formula  theory  remark  kex per path, adatom ↔ surface atom (T = 25 °C) [s⁻¹]  kex per path, adatom ↔ surface atom (T = 100 °C) [s⁻¹]  kex per path, adatom ↔ surface atom (T = 250 °C) [s⁻¹]  kex per path, adatom ↔ surface atom (T = 400 °C) [s⁻¹]
a single Ru adatom on Cu(100) under 1.5% of biaxial tension  transition-state theory on RPBE with r2SCAN+rVV10's prefactor  not checked against measurements; the prefactor is assumed, and may be tenfold off  35000  1.5e+06  1e+08  1.1e+09